Q: What does DFT-r2SCAN give for Pd9ZnBi2 (space group P4/mmm)?
A: The permittivity at 633 nm (ε1) is -4.4 and the permittivity at 633 nm (ε2) is 37.

Task: estimate the DFT-r2SCAN result for Ca2TiNbN4 (space group P2/m).
Answer: permittivity at 633 nm (ε1) 8.3 and permittivity at 633 nm (ε2) 2.3

Q: What does DFT-r2SCAN give for Zr4NiPt (space group I422)?
A: The permittivity at 633 nm (ε1) is -7.3 and the permittivity at 633 nm (ε2) is 23.

Q: What does DFT-r2SCAN give for Mg2CuIn (space group Amm2)?
A: The permittivity at 633 nm (ε1) is -22 and the permittivity at 633 nm (ε2) is 25.